DFT results

Rb2KFeF6 [Fm-3m, cubic] was studied in r2SCAN+U, where its closest Fe–F contact distance equals 1.94 Å, its closest K–F contact distance equals 2.50 Å and its closest Rb–F contact distance equals 3.15 Å.
Y2TeS [R-3m, rhombohedral] was studied in r2SCAN+rVV10, where its closest Y–S contact distance equals 2.73 Å and its closest Y–Te contact distance equals 3.12 Å.
YMnW2O8 [P1] was studied in r2SCAN+U, where its closest W–O contact distance equals 1.75 Å, its closest Mn–O contact distance equals 2.04 Å and its closest Y–O contact distance equals 2.24 Å.
Ba3Sr3Zn2In [P-62m, hexagonal] was studied in r²SCAN, where its closest Sr–Zn contact distance equals 3.25 Å and its closest Ba–In contact distance equals 3.59 Å.
YPd5S [P4/mmm, tetragonal] was studied in r²SCAN, where its closest Pd–S contact distance equals 2.49 Å and its closest Y–Pd contact distance equals 2.87 Å.
Within r2SCAN+rVV10, C26H26Br2O2P2 [P-1, triclinic] is found to have a closest H–O contact distance of 1.03 Å, a closest C–H contact distance of 1.08 Å, a shortest C–C bond length of 1.39 Å, a closest P–O contact distance of 1.56 Å and a closest H–Br contact distance of 1.98 Å.
Ba6RhSb2 [P-62m, hexagonal] was studied in r2SCAN+rVV10, where its closest Ba–Rh contact distance equals 3.24 Å and its closest Ba–Sb contact distance equals 3.53 Å.
Li5ThP3 [Cmcm] was studied in r²SCAN, where its closest Li–P contact distance equals 2.46 Å, its shortest Li–Li bond length equals 2.56 Å and its closest Th–P contact distance equals 2.94 Å.
Within r²SCAN, CaPdPt2O6 [Cmmm] is found to have a closest Pd–O contact distance of 2.00 Å, a closest Pt–O contact distance of 2.01 Å and a closest Ca–O contact distance of 2.31 Å.
InSnSbSe [R3m, rhombohedral] was studied in r2SCAN+rVV10, where its closest In–Se contact distance equals 2.69 Å, its closest Sn–Se contact distance equals 2.83 Å and its closest In–Sb contact distance equals 2.90 Å.
Ba2YNpO6 [C2/m] was studied in r²SCAN, where its closest Np–O contact distance equals 2.14 Å, its closest Y–O contact distance equals 2.25 Å and its closest Ba–O contact distance equals 2.71 Å.
Within r²SCAN, La4Ti5O2S12 [Amm2, orthorhombic] is found to have a closest Ti–O contact distance of 1.94 Å, a closest Ti–S contact distance of 2.25 Å and a closest La–O contact distance of 2.49 Å.
Within r²SCAN, MgGaSn2 [P4/mmm, tetragonal] is found to have a closest Ga–Sn contact distance of 3.16 Å and a closest Mg–Sn contact distance of 3.16 Å.
Within r2SCAN+rVV10, Rb2HgBe2Br6 [P-1, triclinic] is found to have a closest Be–Br contact distance of 2.13 Å, a closest Rb–Br contact distance of 3.42 Å and a closest Hg–Br contact distance of 3.60 Å.
Within r2SCAN+rVV10, C12H18O2S [P-1] is found to have a closest H–O contact distance of 0.98 Å, a closest C–H contact distance of 1.09 Å, a shortest C–C bond length of 1.33 Å, a closest C–O contact distance of 1.41 Å and a closest C–S contact distance of 1.80 Å.
Ba6ZnIn2 [P4_2/mnm, tetragonal] was studied in r²SCAN, where its closest Ba–Zn contact distance equals 3.41 Å and its closest Ba–In contact distance equals 3.75 Å.
Within r²SCAN, Sc2CuAu2ZnAl2 [P-4m2, tetragonal] is found to have a closest Au–Al contact distance of 2.75 Å, a closest Cu–Al contact distance of 2.75 Å, a closest Sc–Au contact distance of 2.77 Å, a closest Sc–Cu contact distance of 2.77 Å and a closest Sc–Zn contact distance of 2.78 Å.
Within r2SCAN+rVV10, NaNbO(SeO3)2 [Cmc2_1, orthorhombic] is found to have a closest Se–O contact distance of 1.65 Å, a closest Nb–O contact distance of 1.82 Å and a closest Na–O contact distance of 2.38 Å.
Within r²SCAN, CaNb3Se6 [P6_3/mcm, hexagonal] is found to have a closest Nb–Se contact distance of 2.60 Å and a closest Ca–Se contact distance of 2.91 Å.
Within r²SCAN, Zr2Ir2BiAs [Pm, monoclinic] is found to have a closest Zr–Ir contact distance of 2.60 Å, a closest Ir–As contact distance of 2.63 Å and a closest Ir–Bi contact distance of 2.73 Å.
C9H5Cl3N2O [P21/c] was studied in r2SCAN+rVV10, where its closest C–H contact distance equals 1.08 Å, its closest C–N contact distance equals 1.29 Å, its closest C–O contact distance equals 1.34 Å, its shortest C–C bond length equals 1.38 Å and its closest C–Cl contact distance equals 1.73 Å.
Within r2SCAN+U, Ca3Cr2O7 [I4/mmm, tetragonal] is found to have a closest Cr–O contact distance of 1.86 Å and a closest Ca–O contact distance of 2.28 Å.
Within r²SCAN, PdPt2Te2 [P-1, triclinic] is found to have a closest Pt–Te contact distance of 2.58 Å and a closest Pd–Te contact distance of 2.59 Å.
Within r²SCAN, LaAgSn2 [P4/nmm, tetragonal] is found to have a closest Ag–Sn contact distance of 2.88 Å, a shortest Sn–Sn bond length of 3.23 Å and a closest La–Sn contact distance of 3.32 Å.
AgAl [Pmmn, orthorhombic] was studied in r²SCAN, where its closest Ag–Al contact distance equals 2.69 Å.
TlBiBr4 [C2/c, monoclinic] was studied in r2SCAN+rVV10, where its closest Bi–Br contact distance equals 2.78 Å and its closest Tl–Br contact distance equals 3.27 Å.
Within r2SCAN+rVV10, NaLaCl4 [C2/c, monoclinic] is found to have a closest Na–Cl contact distance of 2.69 Å and a closest La–Cl contact distance of 2.87 Å.
Within r2SCAN+rVV10, C2H7NO3S [P2_1/c, monoclinic] is found to have a closest H–N contact distance of 1.02 Å, a closest C–H contact distance of 1.09 Å and a closest O–S contact distance of 1.46 Å.
Within r²SCAN, Zr5VAu2 [P-4m2, tetragonal] is found to have a shortest Zr–Zr bond length of 2.67 Å, a closest Zr–V contact distance of 2.73 Å and a closest Zr–Au contact distance of 3.01 Å.
Rb4Y3PuO8 [R-3m, rhombohedral] was studied in r²SCAN, where its closest Y–O contact distance equals 2.31 Å, its closest Pu–O contact distance equals 2.37 Å and its closest Rb–O contact distance equals 2.89 Å.
C2H3N5O2 [P212121] was studied in r2SCAN+rVV10, where its closest H–N contact distance equals 1.04 Å, its closest C–H contact distance equals 1.08 Å, its closest O–N contact distance equals 1.24 Å, its closest C–N contact distance equals 1.31 Å and its shortest N–N bond length equals 1.33 Å.
Co2NpCl8 [C2/c] was studied in r2SCAN+U+rVV10, where its closest Co–Cl contact distance equals 2.42 Å and its closest Np–Cl contact distance equals 2.63 Å.